{"compound": "cubic LiMgP", "space_group": "F-43m", "system": "with the lattice vectors of LiMgAs", "method": "r2SCAN", "mean nearest-neighbor separation [Å]": 2.666, "avg. NN distance at the P site (8 neighbors) [Å]": 2.666}
{"compound": "monoclinic InAl₂P₂Sb", "space_group": "Cm", "system": "uniaxially strained by +2.4% along [100], zero transverse strain", "method": "r2SCAN", "mean nearest-neighbor separation [Å]": 2.469, "min. Sb–1NN distance [Å]": 2.636, "maximum first-shell Sb–neighbour separation r_max [Å]": 2.844}
{"compound": "InAl3P2Sb2", "space_group": "Cm", "system": "+2% biaxial strain in the (001) plane, other dimensions held", "method": "HSE06", "mean nearest-neighbor separation [Å]": 2.496, "min. Al–1NN distance [Å]": 2.398, "maximum first-shell Al–neighbour separation r_max [Å]": 2.710}
{"compound": "tetragonal Sc₂NbZn", "space_group": "P4/mmm", "system": "-3.6% equibiaxial strain in (100), other strain components zero", "method": "r2SCAN", "mean nearest-neighbor separation [Å]": 2.857, "min. Sc–1NN distance [Å]": 2.810, "maximum first-shell Sc–neighbour separation r_max [Å]": 3.126}
{"compound": "monoclinic Sr₅CaAg₄Hg₂", "space_group": "C2/m", "system": "with the lattice vectors of Sr₅CaAg₄Zn₂", "method": "r2SCAN", "mean nearest-neighbor separation [Å]": 3.279, "avg. NN distance at the Hg site (8 neighbors) [Å]": 3.348}
{"compound": "triclinic YBr₂Cl", "space_group": "P1", "system": "with the lattice vectors of ScBr₂Cl", "method": "r2SCAN+D3(BJ)", "mean nearest-neighbor separation [Å]": 2.681, "avg. NN distance at the Y site (6 neighbors) [Å]": 2.708}
{"compound": "triclinic SrCu₂SiS₃Se", "space_group": "P1", "system": "+1.6% equibiaxial strain in (001), other strain components zero", "method": "r2SCAN", "mean nearest-neighbor separation [Å]": 2.312, "min. Se–1NN distance [Å]": 2.290, "maximum first-shell Se–neighbour separation r_max [Å]": 2.381}
{"compound": "WC-type MoN", "space_group": "P-6m2", "system": "strained +2.4% in shear between [11-20] and [0001]", "method": "r2SCAN", "mean nearest-neighbor separation [Å]": 2.157, "min. N–1NN distance [Å]": 2.157, "maximum first-shell N–neighbour separation r_max [Å]": 2.202}
{"compound": "orthorhombic Ga₃BNSb₃", "space_group": "Amm2", "system": "with the lattice vectors of Ga₃BNAs₃", "method": "PBEsol", "mean nearest-neighbor separation [Å]": 2.021, "average first-shell bond length around the Sb site [Å]": 2.138}
{"compound": "tetragonal Li₃InAl₂S₆", "space_group": "I-4", "system": "with the lattice vectors of Li₃InAl₂Se₆", "method": "r2SCAN", "mean nearest-neighbor separation [Å]": 2.413, "avg. NN distance at the S site (4 neighbors) [Å]": 2.516}
{"compound": "rhombohedral Pt₂NiCuAl₂", "space_group": "R3m", "system": "strained +2.25% in shear between [1-100] and [11-20]", "method": "r2SCAN", "mean nearest-neighbor separation [Å]": 2.471, "min. Al–1NN distance [Å]": 2.454, "maximum first-shell Al–neighbour separation r_max [Å]": 2.544}
{"compound": "hexagonal Sc₂TiO", "space_group": "P6₃/mmc", "system": "with the lattice vectors of Sc₂ZrO", "method": "PBEsol", "mean nearest-neighbor separation [Å]": 2.481, "avg. NN distance at the Ti site (12 neighbors) [Å]": 3.150}